Simulation summary

SrNi₂Ge in P6₃/mmc by r²SCAN → ρλ 11.3 10⁻¹⁶ Ω m², ρ × λ (best axis) 7.8 10⁻¹⁶ Ω m², ρ × λ (worst-case axis) 96.4 10⁻¹⁶ Ω m², degree of current spin polarization (negative when minority-spin dominated) 0.00 %
LaPdGe₂ in Cmcm by r²SCAN → ρλ 18.6 10⁻¹⁶ Ω m², ρ × λ (best axis) 14.4 10⁻¹⁶ Ω m², ρ × λ (worst-case axis) 37.9 10⁻¹⁶ Ω m², degree of current spin polarization (negative when minority-spin dominated) 0.00 %